Task: estimate the r²SCAN result for Rb2CaYbBi2 in P-4m2.
Answer: r2SCAN gap without the coupling 0.14 eV

Task: estimate the r²SCAN result for CuInAt4 in I-4.
Answer: r2SCAN gap without the coupling 0.99 eV

Q: What does r²SCAN give for Hf2ON2 in P1?
A: The r2SCAN gap without the coupling is 2.47 eV.

Q: What does r²SCAN give for CsLaMgTe3 in Cmcm?
A: The r2SCAN gap without the coupling is 2.23 eV.

Task: estimate the r²SCAN result for AuInSe2 in P-42_1m.
Answer: r2SCAN gap without the coupling 1.94 eV

Q: What does r²SCAN give for Ga3AlN4 in Pm?
A: The r2SCAN gap without the coupling is 2.89 eV.
Experimentally, Al0.25Ga0.75N (alloy) has an optical gap of 4.2 eV (film, nanostructure, 10 K, approximate absorption edge, waveguide layer in GaN quantum dot heterostructure, photoluminescence excitation).

Task: estimate the r²SCAN result for Sr3GeTe4 in Pmn21.
Answer: r2SCAN gap without the coupling 1.87 eV

Task: estimate the r²SCAN result for ScInS2 in R-3m.
Answer: r2SCAN gap without the coupling 0.62 eV

Task: estimate the r²SCAN result for C14H18Cl2N2PdS2 in P2_1/c.
Answer: r2SCAN gap without the coupling 1.84 eV

Task: estimate the r²SCAN result for Cs2Rb2BeSb2 in R-3m.
Answer: r2SCAN gap without the coupling 1.62 eV

Q: What does r²SCAN give for K2Mg(CO3)2·4H2O in P21/c?
A: The r2SCAN gap without the coupling is 5.55 eV.

Task: estimate the r²SCAN result for RbOH·3H2O in P2_1/c.
Answer: r2SCAN gap without the coupling 5.32 eV